Simulation summary

At the r2SCAN+U level, ordered Cs₀.₇₅Na₀.₂₅Fe₃O₅ (Fm-3) shows an elastic shear modulus of 30 GPa and a Young's modulus E of 78 GPa.
According to r²SCAN, Fe7Ni2Al (P4/mmm) has an elastic shear modulus of 54 GPa and a Young's modulus E of 146 GPa.
According to r²SCAN, ordered NaBa₂I₀.₂₅Br₀.₇₅O₆ (Pm-3m) has a calculated band gap E_g of 1.74 eV.
According to r²SCAN, Cs2MoO3(O2) (P1) has a cell volume per atom of 21.3 Å³ per atom.
According to r²SCAN, N2 Nb1 V1 (P6₃/mmc) has a formation energy per atom of -1.28 eV atom⁻¹.
According to r²SCAN, the (10-10) Ba1 Mn1 O3 surface (P-6m2) has a surface formation energy of 0.94 J m-2.
At the r2SCAN+rVV10 level, ZnNiSb2S5 (P2/c) shows a cell volume per atom of 22.8 Å³ per atom.
According to the learned potential PET-MAD, at its own relaxed structure and not DFT's, RuSi3As3 (Pbca) has a V_0 (MLIP-relaxed structure) of 19.15 Å³ per atom, an E_f (MLIP energies, MLIP-relaxed geometries) of -0.066 eV atom⁻¹ and a ΔE_MLIP vs. competing phases (all phases MLIP-relaxed) of 223 meV/atom.
At the r²SCAN level, F8 Hf1 Mn1 (P4₂/mmc) shows a mass of F₂ liberated in step 1 per unit mass of starting material of 4.9 %.
According to r2SCAN+U, CuZnV2O6 (C2) has a density of 4.99 g/cm³.
According to r2SCAN+rVV10, Ge3 Se4 (R-3m) has a formation energy per atom of -0.20 eV atom⁻¹.
At the r2SCAN+U level, Mg11Mn7Fe2GaRhSnGe7O40 (R3m) shows a cell volume per atom of 10.6 Å³ per atom.
According to r2SCAN+rVV10, Ag2 S3 Sn1 Zn1 (P4/nmm) has a formation energy per atom of -0.29 eV atom⁻¹.
At the r2SCAN+rVV10 level, B4 F2 Mg1 O6 (P4₁2₁2) shows a bulk modulus K of 101 GPa.
At the r²SCAN level, the (130) surface of Rb2TlBi2F10 (Pmmm) shows a surface formation energy of 0.24 J m-2.
According to a learned potential, on a structure that the potential relaxed and DFT didn't, Ag2SrAs2O7 (C2) has a V_MLIP (MLIP-relaxed geometry, not DFT-relaxed) of 15.71 Å³ per atom, a MLIP formation energy (MLIP-relaxed structure, no DFT relaxation) of -1.544 eV atom⁻¹ and a machine-learned force field energy above the hull of competing phases (MLFF-optimised geometry, not optimised by DFT) of 73 meV/atom.
According to r²SCAN, ErFe3N4 (Pmn21) has a cell volume per atom of 11.4 Å³ per atom.
At the r2SCAN+U level, Al13 Cr6 Li9 O30 (P2/m) shows a net spin moment of 0.41 μB per atom.
At the PET-MAD, harmonic, on a structure that the potential relaxed and DFT didn't level, La4NiSb5 (P-4m2) shows a wavenumber of the lowest-lying q = 0 optical phonon computed with an ML potential (negative for an unstable mode) of -57 cm⁻¹, an ω_max(Γ) (MLIP, no LO-TO splitting) of 251 cm⁻¹, a lowest phonon frequency at cell-doubling wavevectors from a machine-learning potential (negative if imaginary) of -57 cm⁻¹, a wavenumber of the largest imaginary mode from a machine-learned force field (written as negative, 0 if absent) of -57 cm⁻¹ and a highest phonon frequency from a machine-learned interatomic potential of 252 cm⁻¹.
According to r²SCAN, O5 Ru1 Zn3 (Pmn2₁) has a formation energy per atom of -1.46 eV atom⁻¹.
At the r²SCAN level, Ba2 Ni3 (P-3m1) shows a density of 5.38 g/cm³, a cohesion energy of 3.62 eV atom⁻¹ and an electronic density of states at the Fermi level N(E_F) of 0.74 per eV per atom.
According to r²SCAN, the (120) surface of InAl4N5 (I-4) has a surface formation energy of 2.26 J m-2.
According to r2SCAN+U, Ba2CuSbO6 (Fm-3m) has a cell volume per atom of 13.2 Å³ per atom.
At the r²SCAN level, the (100) surface of Mn2CrS3 (Ibam) shows a surface formation energy of 0.42 J m-2.
At the r²SCAN level, Ca1 Ga1 H2 Sc1 (I4mm) shows a formation energy per atom of -0.63 eV atom⁻¹.
According to r²SCAN, the (103) surface of KBe4P3 (P4/mmm) has a surface formation energy of 0.51 J m-2.
At the r²SCAN level, Fe4 Pd3 Pt9 (R3m) shows a density of 16.36 g/cm³, an energy above the convex hull of competing phases of 5 meV/atom, a cohesion energy of 5.40 eV atom⁻¹ and an electronic density of states at the Fermi level N(E_F) of 0.70 per eV per atom.
According to r2SCAN+U, Cr1 La1 O6 Sr1 Tc1 (P2₁) has a density of 6.50 g/cm³ and an energy above the convex hull of competing phases of 16 meV/atom.
At the r²SCAN level, Mn2 Ni3 Si3 (Pnma) (spin polarisation off) shows a cell volume per atom of 11.0 Å³ per atom.
According to r2SCAN+rVV10, NiZnAsBr (P-3m1) has a calculated band gap E_g of 0.00 eV.
At the r²SCAN level, As3 Ba1 La3 S1 (Pmmn) shows a formation energy per atom of -1.98 eV atom⁻¹.
According to r²SCAN, the (001) C4 Cu1 Er2 Fe2 Ni1 Y2 surface (P-4m2) has a vacuum work function of 2.13 eV.